Calculated properties

| Formula | Symmetry | System | Theory | Remark | Electron effective mass m* [mₑ] | experiment |
|---|---|---|---|---|---|---|
| BaBe2ZnB2O6F2 | P-3 | at 4 GPa | hybrid DFT (HSE06) | - | 0.59 | - |
| monoclinic Mg₃Pb₃S₂Se₄ | Cm | - | mBJ | - | 0.74 | - |
| NaCaCoH6 | F-43m | - | vdW-DF-C09 | - | 0.66 | - |
| K4WO5 | I4 | +1% biaxial strain in the (110) plane | hybrid DFT (HSE06) | - | 0.69 | - |
| rhombohedral CdS | R-3m | - | TASK | - | 0.22 | CdS (phase not stated): electron mass = 0.21 m_e (averaged effective mass) |
| orthorhombic ordered Cd₀.₅Mg₀.₅Se₀.₅Te₀.₅ | Pmn2₁ | on the lattice of HgMgSeTe | SCAN | - | 0.15 | - |
| hexagonal La₂O₃ | P-3m1 | - | DFT (PBEsol) | doubtful | 1.35 | - |
| Y2PtZnO6 | R-3 | - | DFT (PBEsol) | - | 1.94 | - |
| triclinic C₆H₄F₈N₂O₆ | P-1 | at 1 GPa | HISS | doubtful | 6.55 | - |
| monoclinic Ga₂ZnCu₂S₅ | Cm | - | SG4 | - | 0.14 | - |
| hexagonal Lu₂Mg₂O₅ | P6₃/mmc | - | DFT (r2SCAN) | - | 0.41 | - |
| HfZr3O8 | P1 | +1.5% biaxial strain in the (001) plane | DFT (r2SCAN) | doubtful | 1.87 | - |